Computed values

## monoclinic Mg3CdZn4O8 in Pm, (001)-plane biaxial strain: +2.4%
r²SCAN results
unit-cell edge length a: 5.364 Å
unit cell dimension b: 6.780 Å
lattice parameter c: 5.538 Å
ρ: 4.740 g cm⁻³
⟨dNN⟩: 1.990 Å
smallest first-neighbour distance of cadmium: 2.176 Å